Calculated properties

Calculations on Sr2Ir2In (space group Immm) with r2SCAN yield a permittivity at 633 nm (ε1) of -1.3 and a permittivity at 633 nm (ε2) of 19. Calculations on Sr4CaTe5 (space group I4/mmm) with HSE06 yield a calculated band gap of 2.40 eV. Calculations on FeAs2O (space group Pmc21) with r²SCAN+rVV10 yield a nearest neighbours (As–O) of 1.87 Å, a nearest neighbours (Fe–O) of 1.93 Å and a nearest neighbours (As–As) of 2.43 Å. With r2SCAN, we obtain for ScNpMoO6 (space group P42nm) an electron density of states mass of 5.9 m_e, an effective density of conduction states at 300 K of 3.6e+20 per cm³, a distance to the next conduction band of its spin of 0.00 eV, a distance to the conduction bottom of the other spin of 0.59 eV, a hole mass of 22 m_e and a hole density of states mass of 14 m_e. Calculations on C8H10MnN12 (space group P-1) with r²SCAN+rVV10 yield a magnetisation of 0.19 T. With r2SCAN, we obtain for Mg6Si2N (space group Fm-3m) an electrons per atom (filled shells, Si 3p) of 4.2, a band centre from the Fermi level (filled shells, Si 3p) of -2.11 eV, an electrons per atom (filled shells, N 2p) of 5.1 and a band centre from the Fermi level (filled shells, N 2p) of -3.72 eV. With r2SCAN, we obtain for CrNp2S6 (space group P21/c) a nearest neighbours (Cr–S) of 2.35 Å and a nearest neighbours (Np–S) of 2.64 Å. With r²SCAN+rVV10, we obtain for C13H16O (space group Cc) a hole mass (at 2° from c) of 2.3 m_e, a hole mass (along b) of 21 m_e and a hole mass (at 2° from the normal to the bc plane) of 26 m_e.